According to DD-PBE0 on HSE06 geometries, an iron substitutional on silicon (Fe_Si) in alpha-quartz silica (charge -2, spin 2, about C2 symmetry, nucleus: O with 1 Si at 1.55 Å and 1 Fe at 1.95 Å, 1.95 Å from the atom with the most spin, mean of 2 alike) has an isotropic part of the ¹⁷O hyperfine tensor of -9.19 MHz, a ¹⁷O anisotropic HFCC A_aniso (A∥ = A_iso + 2A_aniso) of -1.17 MHz, an electric quadrupole interaction constant eQV_zz/h of O-17 of -2.77 MHz and a net unpaired spin inside the atomic Voronoi polyhedron of 0.053 electrons.